First-principles data

tetragonal (P42/nmc) Hf0.5Zr0.5O2 with Gd on 12.5% of the cation sites and Nb on 12.5% of the cation sites, stress-free, one quasi-random Hf12Zr12Gd4Nb4O64 cell by r2SCAN+rVV10 => mean Born effective charge of Gd 4.11 e, mean Born effective charge of Hf 5.35 e, mean Born effective charge of Zr 5.44 e, mean Born effective charge of Nb 5.96 e, mean Born effective charge of O -2.65 e
TaN(10-11) surface reaction COOH* → CO2* + H* (ε phase, N-terminated slab) by rev-vdW-DF2 => O-H distance in the transition state (breaking bond) 1.18 Å, magnitude of the transition state's imaginary frequency (rigid slab) 1180 cm-1, net Bader charge on the adsorbate in the transition state -1.28 e, zero-point correction to the forward barrier -0.14 eV
amorphous indium gallium oxide with an atomic In:Ga ratio of 2:1, Ga atom (neighbours O at 1.83, 1.87 and 1.88 Å; H at 1.54 Å; nearest metal In at 3.22 Å; 1.54 Å from the defect) at interstitial H (charge -1; as H on metal; nearest metals Ga at 1.5 Å, Ga at 2.6 Å, Ga at 2.9 Å, In at 2.9 Å and In at 3.3 Å) by r2SCAN (remark: not checked against measurements; a learned potential made the glass; usually not the lowest form at this charge; includes a lasting rearrangement of the glass; without the cell's charged background, about 0.2 eV higher per unit of positive charge; with the core hole its sign may differ) => initial-state Ga 1s binding-energy shift (relative to its element's mean in the defect-free film) -0.55 eV, initial-state Ga 1s binding-energy shift (relative to the same atom without the defect) -0.55 eV
amorphous indium zinc oxide with an atomic In:Zn ratio of 1:3, O atom (bonded to 1 In and 3 Zn; 3.28 Å from the defect) at an O vacancy holding two H (charge 0; as two H on metals; the missing O was bonded to 1 In and 3 Zn; nearest metals Zn at 2.1 Å, Zn at 2.1 Å, Zn at 2.3 Å, In at 2.3 Å and Zn at 3.2 Å) by LAK on r2SCAN geometries (remark: such values missed their lab check; a learned potential made the glass; the sign means little, as η is near 1) => quadrupole coupling C_Q of ¹⁷O -1.29 MHz
Hf0.25Zr0.75O2 in the monoclinic P21/c structure with 1.56% O-site vacancies, uncompensated, zero stress, one Zr24Hf8O63 special quasirandom structure (SQS) by r2SCAN+rVV10 (remark: not checked against measurements) => shortest edge of the pseudocubic cell 5.115 Å, middle edge of the pseudocubic cell 5.224 Å, longest edge of the pseudocubic cell 5.268 Å
bixbyite Sc2O3, vacancy-mediated boron diffusion on the scandium sublattice, path: the lowest for long-range travel, charge -3 by r2SCAN (remark: a rival form or path lies close; not checked against measurements) => lowest principal value of the saddle's elastic dipole less the ground state's orientation average (positive if it expands the crystal) -9.7 eV, middle principal value of the saddle's elastic dipole less the ground state's orientation average (positive if it expands the crystal) -3.7 eV, highest principal value of the saddle's elastic dipole less the ground state's orientation average (positive if it expands the crystal) 10.7 eV
gas-phase dissociation Zn(allyl)Me → ZnMe + allyl by PBE0-D3(BJ)//ωB97X-D3(BJ) (remark: not checked against measurements) => bond dissociation energy at 0 K 2.31 eV
amorphous InGaZnO4 (cooled at 270 K/ps), Zn atom (neighbours O at 1.86, 1.87 and 1.89 Å; nearest metal Ga at 2.75 Å; 2.62 Å from the defect) at an O vacancy (charge +2; the missing O was bonded to 1 In and 2 Zn; nearest metals Zn at 2.6 Å, Zn at 2.7 Å, In at 3.1 Å, Zn at 3.5 Å and Ga at 3.6 Å) by LAK on r2SCAN geometries (remark: such values missed their lab check; a learned potential made the glass; includes a lasting rearrangement of the glass) => quadrupole coupling C_Q of ⁶⁷Zn 50.2 MHz, field-gradient asymmetry η 0.35
Sr2Au6Zn3 (R-3c), r2SCAN structure by LAK + Boltzmann transport with a constant mean free path (remark: the same calculation in r2SCAN missed its lab check; the mean Hall coefficient's sign depends on the scattering that is assumed) => ordinary weak-field Hall coefficient at 295 K (negative if electron-like) (field along a) -2.47 ×10⁻¹⁰ m³/C, ordinary weak-field Hall coefficient at 295 K (negative if electron-like) (field along c) 3.53 ×10⁻¹⁰ m³/C, ordinary weak-field Hall coefficient at 295 K (negative if electron-like) (averaged over directions) -0.471 ×10⁻¹⁰ m³/C
single Cu adatom at a close-packed step on Cu(100) with Sb in every other edge site by r2SCAN+rVV10 (remark: this method missed its lab check on metal adatoms; the added element's arrangement is assumed; one such structure, met by chance) => adsorption energy from the free atom, once it has entered or rearranged the surface -4.033 eV
Ru(0001), with a quarter layer of O in hcp hollows (2×2), Cl atom (bonded to 3 Ru of the surface) of reacted SnCl4 (split into Cl3Sn (on O and Ru) and Cl (on Ru)), coverage 0.99 per nm² by PBEsol ΔSCF on r2SCAN+rVV10 geometries (remark: not checked against measurements; other products may be lower) => core-level Cl 2p3/2 binding-energy shift (relative to Cl bonded to Sn in gaseous SnCl4, after adding the adsorbate-free surface's work function) -2.35 eV
Lu1 Pt2 Si1 (Pnma, no. 62), r2SCAN-relaxed structure, c < b < a by HSE06 => product ρλ of resistivity and mean free path (constant mean free path, along a) 39.0 ×10⁻¹⁶ Ω m², product ρλ of resistivity and mean free path (constant mean free path, along b) 18.4 ×10⁻¹⁶ Ω m², product ρλ of resistivity and mean free path (constant mean free path, along c) 20.1 ×10⁻¹⁶ Ω m², product ρλ of resistivity and mean free path (constant mean free path, from the conductivity's mean over directions) 23.1 ×10⁻¹⁶ Ω m²
neutral aqueous hydrolysis of SiF3–OSi(OH)2F (a cluster mimicking SiO2) at the Si–O bond, microsolvated by 3 additional waters, in pure water, associative channel by LC-ωPBE-D3(BJ)/SMD//B3LYP-D4 (remark: this method missed its lab check) => Gibbs energy barrier at 25 °C (largest rise from the reactants or any minimum reached first) 27.8 kJ/mol, log10 of the Eyring rate per bond in s⁻¹ (25 °C, in pure water) 7.9
Ru/o-Hf0.5Zr0.5O2/Ru stack in short circuit ((111)-oriented Pca2_1 film, (0001)-oriented metal), 6 cation planes thick, ordered alloy, hcp Ru strained to fit the film, abrupt single-domain model, polarization counted from cubic fluorite, polarized from bottom to top, with one O vacancy just under cation plane 2 from the bottom (by its place in the cubic fluorite), on a site that is fourfold in the bulk, one per 45 Å², neutral cell by RPBE on r2SCAN+rVV10 geometries (remark: not checked against measurements) => vacancy formation energy (relative to O2 at 0 K, uncorrected) 5.09 eV
B4 Ir4 La1 (P42/n, no. 86), geometry optimized at the r²SCAN level by r2SCAN + spin-orbit coupling => ballistic conductance per area (across the (001) plane) 0.344 ×10¹⁵ S/m², ballistic conductance per area (across the (100) plane) 0.143 ×10¹⁵ S/m², ballistic conductance per area (across the (110) plane) 0.146 ×10¹⁵ S/m², ballistic conductance per area (across the (101) plane) 0.317 ×10¹⁵ S/m², ballistic conductance per area (across the (111) plane) 0.295 ×10¹⁵ S/m²
trisilylamine adsorbed on bare Co(0001), coverage 1.19 per nm², reacted: split into Si3NH8 (on Co) and H (on Co), 1 Si-H bond opened by vdW-DF2 (remark: the same calculation in r2SCAN+rVV10 missed its lab check; other products may be lower) => reactive adsorption energy from the gas (negative if exothermic) -0.88 eV